Calculated properties

bare TiN(100), one impact of a neutral 15 eV Ar atom, incident along the normal, aimed at a point 0.1 Å from the highest Ti atom, on a line that passes 0.10 Å from Ti 0.2 Å below the top and 0.10 Å from N 2.2 Å below the top, slab at 0 K
functional: r2SCAN molecular dynamics
remark: not checked against measurements; one trajectory, not a mean
final kinetic energy of the scattered Ar atom: 2.61 eV
E_f/Ei of the scattered Ar: 17.4 %
polar emission angle of reflected argon, measured from the target normal: 4 degrees
change in flight direction of the Ar projectile on reflection: 176 degrees

Cl/Ge(100)-(2×1) (two Cl per dimer, one on each atom), one impact of a neutral 25 eV Ar atom, normal incidence, b(Cl) = 0.90 Å and b(Ge) = 0.65 Å, with Cl 2.0 Å above the top and Ge at it, Ts = 0 K
functional: r2SCAN molecular dynamics
remark: not checked against measurements; one trajectory, not a mean
final kinetic energy of the scattered Ar atom: 2.16 eV
E_f/Ei of the scattered Ar: 8.6 %
polar emission angle of reflected argon, measured from the target normal: 35 degrees
change in flight direction of the Ar projectile on reflection: 145 degrees